Simulation summary

Within DFT-r2SCAN, MoWSe6 (C2/m) is found to have a theoretical density of 7.059 g cm⁻³, a nearest-neighbor distance averaged over all atoms of 2.480 Å, a lattice parameter a of 12.59 Å, a unit-cell edge length b of 8.936 Å, a c of 8.902 Å and a lattice parameter β (conventional cell) of 134.9 deg.
Within DFT-HSE06, Nb2Pt (I4/mcm) (-1.6% biaxial strain in the (001) plane) is found to have a mean atomic volume of 17.1 Å3/atom.
Within DFT-PBEsol, Zr2WN (P63/mmc) (remark: without LO-TO splitting) is found to have a maximum zone-center phonon frequency (no LO-TO splitting) of 539 cm⁻¹.
Within AM05, BiMgAu (No. 166) (remark: doubtful: it includes the strain energy of another functional's geometry) is found to have a formation energy of -0.27 eV atom⁻¹.
Ga<sub>2</sub>PtPdCa (No. 119) was studied in optB88-vdW (remark: doubtful: it includes the strain energy of another functional's geometry), where its formation energy equals -0.76 eV atom⁻¹.
Within DFT-r2SCAN, Ga<sub>3</sub>Y<sub>6</sub>Mg<sub>2</sub>Si (No. 107) (-1.6% (001) biaxial strain) is found to have a mean atomic volume of 23.7 Å3/atom.
Within DFT-PBEsol, WSnCu<sub>6</sub>Se<sub>4</sub>S<sub>4</sub> (No. 44) (+2.4% (010) biaxial strain) (remark: without LO-TO splitting) is found to have a maximum zone-center phonon frequency (no LO-TO splitting) of 424 cm⁻¹.
Within r²SCAN+rVV10, SnPb<sub>3</sub>O<sub>6</sub> (No. 148) (+1% [11-20] uniaxial strain) is found to have a computed E<sub>gap</sub> of 1.18 eV.
Cu<sub>5</sub>Ag (No. 123) (P = 5 GPa) was studied in BEEF-vdW (remark: without LO-TO splitting), where its maximum zone-center phonon frequency (no LO-TO splitting) equals 241 cm⁻¹.
Within GFN1-xTB (tight binding), MoZrS<sub>4</sub> (No. 59) (+2.4% [100] uniaxial strain) (remark: doubtful: it relaxed to a cell whose proportions differ from the given one's by over 8%; without LO-TO splitting) is found to have a maximum zone-center phonon frequency (no LO-TO splitting) of 335 cm⁻¹.
Pd<sub>2</sub>LaMgGe (No. 119) was studied in DFT-HSE06, where its mean atomic volume equals 20.4 Å3/atom.
Li3TlI4 (Cmmm) was studied in DFT-PBEsol, where its computed E<sub>gap</sub> equals 2.37 eV.
Within DFT-r2SCAN, ScKTe2 (P-3m1) is found to have a theoretical density of 4.275 g cm⁻³, a nearest-neighbor distance averaged over all atoms of 3.106 Å, a lattice parameter a of 4.290 Å, a c of 8.270 Å and a mean K-site bond distance (CN = 6) of 3.519 Å.
Within DFT (LDA), Al<sub>3</sub>ZnTi<sub>3</sub>Si<sub>2</sub> (No. 189) (in the unit cell of Sc<sub>3</sub>ZnAl<sub>3</sub>Si<sub>2</sub>) is found to have a net magnetic moment μ of 0.00 μB/atom.
Within DFT-r2SCAN, orthorhombic vanadium(V) oxide (No. 59) (+3% (100) biaxial strain) is found to have a lattice parameter a of 3.475 Å, a unit-cell edge length b of 11.86 Å, a theoretical density of 3.251 g cm⁻³, a nearest-neighbor distance averaged over all atoms of 1.684 Å, a maximum first-shell bond length around oxygen of 2.097 Å and an out-of-plane strain ε<sub>⊥</sub> for the (100) orientation of -1.867 %. Measurements on V2O5 (Pmmn) find a = 11.51, c = 4.37 Å (single crystal, on the paper's own axes). Measurements on unstrained V2O5 (α, Pmmn) find a density of 3.4 g/cm³.
Within DFT-r2SCAN, AuBaSi<sub>3</sub> (No. 107) is found to have a ρλ along the c-axis of 65.67 10⁻¹⁶ Ω m².
NbTaS<sub>2</sub>Se<sub>2</sub> (No. 156) was studied in r²SCAN+D3(BJ), where its theoretical density equals 6.578 g cm⁻³, its nearest-neighbor distance averaged over all atoms equals 2.509 Å, its lattice parameter a equals 3.391 Å, its c equals 12.57 Å and its mean Nb-site bond distance (CN = 6) equals 2.533 Å.
Within DFT-r2SCAN, AgPt5 (P4/mmm) is found to have a theoretical density of 19.25 g cm⁻³, a nearest-neighbor distance averaged over all atoms of 2.780 Å, a lattice parameter a of 2.781 Å, a c of 12.08 Å and a mean Pt-site bond distance (CN = 12) of 2.795 Å.
BiMgSbF<sub>8</sub> (No. 8) was studied in r²SCAN+D3(BJ), where its mean atomic volume equals 14.0 Å3/atom.
Within r²SCAN-L, AgPtMg<sub>2</sub> (No. 123) is found to have a formation energy of -0.53 eV atom⁻¹.
Within SG4, MgSnN<sub>2</sub> (magnesium tin nitride) (No. 141) is found to have a softest optical mode frequency at q = 0 (negative if unstable) of 157.2 cm⁻¹.
Within DFT-HSE06, Sc2SbS (P-6m2) (remark: doubtful: it includes the strain energy of another functional's geometry) is found to have a formation energy of -1.47 eV atom⁻¹.
AuZrGe (No. 187) was studied in DFT-PBEsol, where its electronic density of states near the Fermi level (within about 0.4 eV) equals 0.471 states/eV per atom, its Voigt–Reuss–Hill shear modulus equals 50.64 GPa, its aggregate Young's modulus Y (VRH) equals 135.5 GPa, its elastic tensor component C<sub>11</sub> equals 223.8 GPa, its elastic tensor component C<sub>12</sub> equals 150.2 GPa and its elastic tensor component C<sub>13</sub> equals 97.83 GPa.
La6SbAs3Se2 (C2) was studied in DFT-r2SCAN, where its mean atomic volume equals 30.2 Å3/atom.
Ga<sub>2</sub>InBSb<sub>4</sub> (No. 6) (+2% (001) biaxial strain) was studied in DFT-HSE06, where its E<sub>strain</sub> equals 8.014 meV atom⁻¹ and its average in-plane stress (σ<sub>xx</sub> + σ<sub>yy</sub>)/2 (tensile > 0) equals 2.255 GPa.
1T-platinum(IV) sulfide (under +2.25% shear between [1-100] and [0001]) was studied in M05-2X, where its computed E<sub>gap</sub> equals 3.16 eV. When unstrained PtS2 (P-3m1) is measured, the band gap is 0.95 eV.
KHg2-type Al<sub>2</sub>Sr was studied in r²SCAN+D3(BJ), where its electronic density of states near the Fermi level (within about 0.4 eV) equals 0.276 states/eV per atom.
Within DFT-PBEsol, Ni<sub>2</sub>TaSi<sub>3</sub> (No. 115) is found to have an elastic tensor component C<sub>33</sub> of 280.6 GPa, an elastic tensor component C<sub>44</sub> of 58.60 GPa, a polycrystalline Poisson's ratio ν (Hill average) of 0.321, a speed of sound (longitudinal, polycrystalline) of 5.844 km s⁻¹, a polycrystalline transverse sound velocity of 2.998 km s⁻¹ and a Debye temperature (elastic) of 414.0 K.
Within PET-OMat-S (machine-learned potential), ordered Sn<sub>0.5</sub>Ge<sub>0.5</sub> (No. 12) (P = 4 GPa) (remark: without LO-TO splitting) is found to have a maximum zone-center phonon frequency (no LO-TO splitting) of 277 cm⁻¹.
IrKS<sub>2</sub> (No. 160) was studied in DFT-PBEsol, where its elastic tensor component C<sub>13</sub> equals 41.25 GPa, its elastic tensor component C<sub>33</sub> equals 98.12 GPa, its elastic tensor component C<sub>44</sub> equals 29.50 GPa, its polycrystalline Poisson's ratio ν (Hill average) equals 0.279, its speed of sound (longitudinal, polycrystalline) equals 4.585 km s⁻¹ and its polycrystalline transverse sound velocity equals 2.541 km s⁻¹.
Within DFT-PBEsol, EuSi<sub>2</sub> (europium disilicide) (No. 139) is found to have a formation energy of -0.14 eV atom⁻¹.
TiSi<sub>3</sub>C<sub>4</sub> (No. 156) (+0.8% [1-100] uniaxial strain) was studied in GFN1-xTB (tight binding), where its mean atomic volume equals 11.4 Å3/atom.